{"formula": "CsNa2P", "sg": "No. 59", "xc": "DFT (r2SCAN)", "calculated smallest direct gap [eV]": 0.811}
{"formula": "Ba3ZnP2O", "sg": "P4/mmm", "case": "at 1.5 GPa", "xc": "hybrid DFT (HSE06)", "calculated smallest direct gap [eV]": 1.167, "hole mass (harmonic mean over directions) [m_e]": 0.358}
{"formula": "CuIn4AlTe8", "sg": "No. 111", "xc": "evGW0@r2SCAN", "calculated smallest direct gap [eV]": 0.885}
{"formula": "AlPSiS", "sg": "No. 156", "xc": "DD-RSH-CAM", "calculated smallest direct gap [eV]": 3.029}
{"formula": "C5H6N2O4", "sg": "No. 2", "case": "under biaxial strain of +3% in the (010) plane", "xc": "rVV10", "calculated smallest direct gap [eV]": 3.087}
{"formula": "MgAlInPbO6", "sg": "No. 146", "xc": "hybrid DFT (HSE06)", "calculated smallest direct gap [eV]": 3.100}
{"formula": "CdI2-type silicon disulfide", "case": "+4.5% [0001]/[11-20] shear strain", "xc": "r2SCANh", "calculated smallest direct gap [eV]": 2.903}
{"formula": "Cu2InAlO4", "sg": "No. 10", "case": "under 4.5 GPa", "xc": "hybrid DFT (HSE06)", "calculated smallest direct gap [eV]": 2.790}